Computed values

H3O⁺-assisted hydrolysis of the Zr–N bond of ZrF3-NHZr(OH)3 (a model cluster for the oxidized zirconium nitride surface) in water, hydrolysis reaction, 3 additional explicit waters, etchant concentration 1 mol/L by LC-ωPBE-D3(BJ)/SMD//B3LYP-D4 (remark: this method missed its lab check; the metal has fewer neighbors than in many solids, so may react far more easily than its film; the metal may hold too few waters; ωB97M-V's barriers on metals are below measured ones; forms with a further bridge, which can be much lower, were left out) → Δ‡G at 25 °C (greatest increase from the reactants or any preceding local minimum) 67.8 kJ/mol, common logarithm of the transition-state theory (TST) rate per bond per second in 1 molar etchant at 25 °C 0.9
As2Se3 (C2/m), Mn on As's site, on the 4i site with 6 Se neighbours at a mean 2.68 Å by r2SCAN+rVV10 (remark: this charge state isn't settled) → nearest-neighbour Mn–Se distance, charge state +1 2.47 Å, Mn off-site displacement, q = +1 0.13 Å, nearest-neighbour Mn–Se distance, charge state 0 2.49 Å, Mn off-site displacement, q = 0 0.13 Å, nearest-neighbour Mn–Se distance, charge state -1 2.63 Å, Mn off-site displacement, q = -1 0.09 Å
P-4m2 Si3Ge with 1.9×10²⁰ N atoms/cm³ occupying 0.521% of the Si positions, ordered alloy, supercell with periodic neutral dopants, site neighbouring 4 Si, lattice constants from r2SCAN for the undoped host, m site, no spin-orbit by r2SCAN (remark: not checked against measurements) → change in VBM energy due to doping, with the host atom cores as reference -0.004 eV, retained spectral weight at the valence band maximum (VBM) 93 %, N character at the top of the valence band 0.5 %, minority-minus-majority spin splitting of the valence band maximum (VBM) -0.013 eV, host-core-aligned shift of the conduction band minimum (CBM) with doping 0.005 eV, retained spectral weight at the conduction band minimum (CBM) 99 %
reconstructed bare monoclinic HfO2(001) with O then replaced by 2 F at 0.9 per nm², recoil ejection of HfF from the surface, HfF (bridging ligands included) given a 18.98 eV kick normal to and out of the surface, 5 Hf-O and 1 F-Hf bonds to the surface, Hf lying 1.20 Å below the top atom, 1.06 nm² lateral cell, 0 K, one MD run by r2SCAN molecular dynamics → ΔE_pot at 120.42 fs 12.21 eV, ΔE_pot at 151.15 fs 12.86 eV, ΔE_pot at 185.5 fs 13.05 eV, ΔE_pot at 226.62 fs 13.80 eV, ΔE_pot at 271.46 fs 14.41 eV
amorphous InGaZnO_x (In/Ga/Zn molar ratio 1/2/1), O atom (bonded to 1 Ga and 2 Zn; 2.68 Å from the defect) at an O vacancy (charge 0; the missing O was bonded to 1 In and 2 Ga; nearest metals Ga at 1.6 Å, Ga at 1.6 Å, In at 2.9 Å, Ga at 3.1 Å and Zn at 3.1 Å) by HSE06 on r2SCAN geometries (remark: such values missed their lab check; a learned potential made the glass) → ¹⁷O C_Q 5.76 MHz
amorphous In-Ga-Zn oxide (In:Ga:Zn = 2:1:2), Ga atom (bonded to 5 O; 3.03 Å from the defect) at interstitial H (charge -1; as a hydroxyl; nearest metals Zn at 2.6 Å, Zn at 2.7 Å, In at 2.7 Å, Ga at 3.0 Å and Zn at 3.2 Å) by r2SCAN (remark: not checked against measurements; a learned potential made the glass; it may ionize in a larger cell; metals trap two of the electrons, and in HSE06 such forms are almost never as stable as charge +1; includes a lasting rearrangement of the glass; without the cell's charged background, about 0.2 eV higher per unit of positive charge; with the core hole its sign may differ) → Ga 1s binding energy shift in the initial-state approximation, relative to the Ga mean in the pristine film -0.12 eV, defect-induced initial-state shift in the Ga 1s binding energy of the same atom 0.02 eV
4H-SiC (P63mc), vanadium (V, which isn't a vacancy) on Si's site next to a vacancy of C, on the hexagonal site of C and the hexagonal site of Si, net spin 0 μB at charge -1 and 1 μB at charge -2, in a metastable form at charge -2 by HSE06 (remark: such values missed their lab check) → E_rel (q = -1, from the q = -2 geometry) 0.31 eV, S (q = -1, from the q = -2 geometry) 4.6, effective vibrational energy ħΩ of the charge -1 state along the -1/-2 configuration coordinate 57 meV, E_rel (q = -2, from the q = -1 geometry) 0.30 eV, S (q = -2, from the q = -1 geometry) 4.5, effective vibrational energy ħΩ of the charge -2 state along the -1/-2 configuration coordinate 55 meV
V on Si's site near the interface of nitrided SiO2 on the polar faces of 4H-SiC, 3.1 Å deep on the 4H-SiC side of interface 1, nitrided SiO2/Si-face 4H-SiC(0001) by TASK (remark: one site in one model; shallow levels aren't counted) → q(E_F = E_VBM), 4H-SiC 1 e, thermodynamically stable charge state with the Fermi level at the 4H-SiC CBM -1 e
Hf in place of one Si atom 3.8 Å below the Co/Si-terminated CoSi2(110) surface by r2SCAN+rVV10 on rescaled rev-vdW-DF2 geometries (remark: the same calculation in rev-vdW-DF2 missed its lab check on pure metals) → substitution energy of Hf for Si relative to bulk Hf and bulk Si 0.50 eV
α-cristobalite SiO2(101) surface with 4.9 single silanol groups per nm², band of the Si-O stretch of O bonded to Mg and Si (one mode per cell) at the reacting site after the step Mg-O-H* + HfCl4 → Mg-O-HfCl3* + HCl (earlier: MgCp2 binds at O-H and loses Cp as CpH, then H2O replaces the grafted group's Cp with OH, releasing CpH), 1.6 nm² surface cell by PBEsol (remark: not checked against measurements; the product may have lower forms) → infrared intensity per cell for polarization perpendicular to the surface 140 km/mol
Mg3CdTe4 (P-43m), Na on Mg's site, an ordered alloy, with the pure elements as reservoirs by rev-vdW-DF2 with HSE06 band edges (remark: not checked against measurements) → defect formation enthalpy with the Fermi energy at midgap 0.94 eV, favoured charge state with the Fermi energy at the middle of the band gap -1 e
a W vacancy near the interface of amorphous Al2O3 on monolayer WSe2, 3.2 Å into the monolayer WSe2 from interface 2, at a site bonded to 6 Se, Fermi level at the VBM of monolayer WSe2, against bcc W by HSE06+D3(BJ) (remark: one site in one model; the carrier is trapped on other atoms nearby; a hybrid's energy for a metal is a doubtful reference; not checked against measurements) → formation energy, charge state -1 6.56 eV, formation energy, charge state -2 7.60 eV
amorphous Ga-Zn oxide (Ga:Zn = 5:1), O atom (of a hydroxyl; neighbours Ga at 1.95 Å (which has 4 O), Ga at 1.99 Å (5 O); H at 0.977 Å; 0.98 Å from the defect) at interstitial H (charge +1; as a hydroxyl; nearest metals Ga at 2.5 Å, Ga at 2.5 Å, Zn at 2.6 Å, Zn at 2.9 Å and Ga at 3.1 Å) by r2SCAN with a full core hole (remark: such values missed their lab check; a learned potential made the glass) → chemical shift of the O K absorption edge onset vs. the same atom with the defect absent 1.56 eV, O K-edge XANES centroid shift (same atom, with defect minus without) 0.90 eV
the reaction Mo(cyclo[CCHCHCHCH])(Cp)* → Mo(Cp)* + cyclo[CCHCHCHCH]* on Si-terminated hexagonal MoSi2(10-11) by r2SCAN+rVV10//rev-vdW-DF2 (remark: this method puts whole depositions too far uphill) → reaction energy E_rxn, non-interacting separate adsorbates -0.38 eV
Mo (Im-3m), cleavage through a sheet of interstitial C in the (100) plane, 2.52 C per nm² or 1 per 4 primitive cells of the plane, neutral cell, cut between atomic planes 1.58 Å apart by r2SCAN (remark: r2SCAN probably overstates the clean faces' magnetism) → maximum local magnetic moment at a rigid opening of 2.2 Å 0.71 Bohr magnetons, maximum atomic moment m_max in the large-separation limit of rigid cleavage 0.73 Bohr magnetons
mixed-dimer GaP(001)-(2×4) surface, otherwise clean, reaction PH3(g) + Cl* → PH2* + HCl(g) (exchange with a surface group; the molecule's H atom bonds to the surface group's Cl atom, and the rest of the molecule stays on the surface) at a surface Ga atom, an adjacent phosphorus terminated by hydrogen, lateral cell area 2.36 nm² by HSE06-D3(BJ)//r2SCAN+rVV10 (remark: not checked against measurements; a lower path may exist; the barrier may be largely the molecule's release from another site) → transition-state energy above the adsorbed reactants 1.27 eV, transition-state energy relative to the separated reactants 0.43 eV, activation barrier for the reverse reaction, starting from the adsorbed products 0.16 eV, overall barrier E_b (biggest climb from any state to a downstream state, up to and including desorption) 1.39 eV
titanium disilicide (TiSi2) (Cmcm, No. 63), C49, axes ordered a < c < b, [100] uniaxial tension, transverse and shear stresses relaxed by r2SCAN → bond length d of the most stretched Si–Si pair at a tensile strain of 12.5% 2.628 Å
clean adatom-covered Ge(111)-(2×2) surface, reaction SiH3CH3(g) → SiH3* + CH3* (dissociative adsorption; SiH3 goes to the Ge rest atom and CH3 to the Ge adatom) at an adatom and the nearest rest atom (bare Ge and bare Ge), 1.66 nm² supercell by r2SCAN+rVV10 → bond distance of the new Si-Ge bond in the product state 2.38 Å, bond distance of the new C-Ge bond in the product state 1.97 Å
SiH4* dissociating into SiH3* and H* on Ru/Si-terminated RuSi (CsCl type) (110) precovered with 6.2 CO per square nanometre, supercell area of 0.97 nm² by rev-vdW-DF2 (remark: this method missed its lab check on clean surfaces' barriers; it may split as it lands) → activation energy (E_a) relative to the adsorbed reactant state 0.65 eV
gaseous triazole, name: 1,2,4-triazole by binary-encounter-Bethe (BEB) theory on G0W0 levels//ωB97X-D3(BJ) (remark: this method missed its lab check) → peak value of the total electron ionisation cross-section Q_ion 9.95 Å²
P adlayer on the Al-terminated Ni2Al3(10-11) surface, supercell area of 1.21 nm² by rev-vdW-DF2 (remark: not checked against measurements) → E_f per adsorbate at 10.8 nm⁻² (average, referenced to PH3(g) and H2(g)) -0.80 eV, E_f per adsorbate at 12.4 nm⁻² (average, referenced to PH3(g) and H2(g)) -0.68 eV, E_f per adsorbate at 13.2 nm⁻² (average, referenced to PH3(g) and H2(g)) -0.63 eV
Co atom inserted into amorphous Ge2As3Se5, q = 0, average of the lowest-energy sites of the cells by r2SCAN+rVV10 on r2SCAN geometries (remark: not checked against measurements; a learned potential made the glass; the guest binds to a flaw of the glass in some cells; the glass settled further in some cells) → insertion energy relative to bulk Co 0.17 eV, solution energy relative to a free cobalt atom -4.72 eV
W(110), with half a layer of O in threefold hollows (2×1), Mo atom (in ClMoO2; bonded to 2 O and Cl, and to 2 W of the surface) of reacted MoO2Cl2 (split into ClMoO2 (on W) and Cl (on W)), coverage 0.88 per nm² by RPBE ΔSCF on r2SCAN+rVV10 geometries (remark: not checked against measurements; other products may be lower; less sure for a transition metal in a compound) → work-function-corrected Mo 3d5/2 BE shift (adsorbate-free surface Φ added) relative to Mo coordinated by 2 O and 2 Cl in gas-phase MoO2Cl2 -5.42 eV
orthorhombic germanium(II) selenide, P_Se by HSE06 → nearest-neighbour P–Ge distance, charge state 0 2.37 Å, P off-site displacement, q = 0 0.10 Å
the aqueous cleavage of the Si-Si bond of Si(OH)3-SiF3 (a cluster model of silicon) by OH⁻, 3 further explicit waters, etchant at 1 mol/L, an alternative to the lowest path found, associative path by r2SCAN-D4/SMD//B3LYP-D4 (remark: this method missed its lab check) → Δ‡G at 25 °C (greatest increase from the reactants or any preceding local minimum) 61.7 kJ/mol
amorphous In-Zn-O with In:Zn = 5:1, In atom (neighbours O at 2.04, 2.11, 2.15, 2.19 and 2.55 Å; nearest metal In at 3.21 Å; 2.26 Å from the defect) at an O vacancy with one H 2.6 Å away (charge 0; as H on metal; the missing O was bonded to 3 In; the metals nearest to the vacant site are In at 2.0 Å, In at 2.1 Å, In at 2.3 Å, Zn at 3.3 Å and Zn at 3.3 Å) by r2SCAN (remark: a learned potential made the glass; it may ionize in a larger cell; this form is never the stable one in HSE06) → integrated s spin density within the atom's PAW sphere 0.013 electrons, p contribution to the atom's net spin in its projector augmented-wave (PAW) sphere 0.004 electrons, d-projected spin population within the atomic PAW sphere 0.004 electrons
HCHO(ads) → HCO(ads) + H(ads) on Ir(111) with 1.9 nm⁻² of preadsorbed hexafluoroacetylacetonate, 1.61 nm² cell, hfac: hexafluoroacetylacetonate by optB88-vdW//rev-vdW-DF2 (remark: the same calculation in rev-vdW-DF2 missed its lab check on clean surfaces' barriers; the saddle is mainly another motion than the bond's breaking; the clean surface's cell may differ in width; the clean surface's value is doubtful) → ΔE_a,app (covered − clean), with gas-phase reference states 0.11 eV
HCl-dosed m-WO3(001), initially clean, at an uptake of 1.8 HCl nm⁻², 1.08 nm² supercell by r2SCAN+rVV10 (remark: from a provisional projection) → ⟨ICOHP⟩ of H–O bonds, added H bound to 1 O -9.16 eV, mean ICOBI per H–O bond, added H with 1 O neighbours 0.74
reaction Rh(C2H4)2(acac)* → Rh(C2H4)2* + acac* on Rh(211) precovered with 5.6 Al per nm², 1.78 nm² cell, acac: acetylacetonate by rev-vdW-DF2 (remark: this method missed its lab check on clean surfaces' barriers; it binds differently on the clean surface) → ΔE_a,app (covered − clean), with gas-phase reference states -0.28 eV
HfSiO4 (I41/amd), B on Si's site next to Si on Hf's site, charge 0, spin 1/2, about C1 symmetry, nucleus: Si with 4 O at 1.59 to 1.66 Å, 3.13 Å from the atom with the most spin by r2SCAN on HSE06 geometries (remark: a lower, rearranged state exists; the isotropic part lacks core polarization) → ²⁹Si isotropic hyperfine coupling constant 8.36 MHz, anisotropic ²⁹Si hyperfine constant b (A∥ = a + 2b) 0.83 MHz
hydroxylated α-Al2O3(0001) surface with 15.3 bridging OH groups per nm², band of the Hf-O stretch of O bonded to two Al and Hf (mixed with the Al-O stretch of O bonded to two Al and Hf; one mode per cell) at the reacting site after the step O-H* + HfI4 → O-HfI3* + HI, 1.4 nm² surface cell by rev-vdW-DF2 (remark: the product may have lower forms) → mean internuclear distance r of the bonds taking part in the stretch 1.963 Å
unmodified nickel (111), ordered monolayer of the carboxylic acid C11H5F17O2 (R-COOH → RCOO* + ½ H2, R = 1H,1H,2H,2H-perfluorodecyl), 2.75 molecules per square nanometre, with 1 in the computational cell by rev-vdW-DF2 (remark: this kind of calculation missed its lab check; such tilts were far too large) → chain tilt θ_t away from the perpendicular to the surface 45 deg